Calculated properties

Compound, Space group, System, Method, Result
Fe5AlB4, "Pmmm, No. 47", -, r²SCAN, D_calc 6.44 g/cm3; energy relative to competing phases 19 meV/atom; cohesive energy (E_coh) 5.44 eV/atom; total DOS at the Fermi energy 0.33 per eV per atom
In3GaN4, Cm, (11-1) surface, r2SCAN+rVV10, γ_surf 1.6 J m-2
Mn2NbGa(110) surface, "Cmcm, No. 63", -, r²SCAN, workfunction 4.3 eV
CaPt, "P2_13, No. 198", -, r²SCAN, net spin moment 0.0 Bohr magnetons per atom
Ta4C3Sb2, "P-3m1, No. 164", -, r2SCAN+rVV10, D_calc 11.87 g/cm3; cohesive energy (E_coh) 7.39 eV/atom; total DOS at the Fermi energy 0.404 per eV per atom
Ba13Au14Sb14, P-3, (01-11) surface, r²SCAN, workfunction 3.8 eV
Cu11S9(0001) surface, "R3m, No. 160", -, the study of adsorption in HSE06+D4 (starting from r2SCAN's structures), H adsorption energy (HSE06+D4) -0.02 eV
La16MnIr15O48, "P-1, No. 2", -, r²SCAN, enthalpy of formation -2.3 eV/atom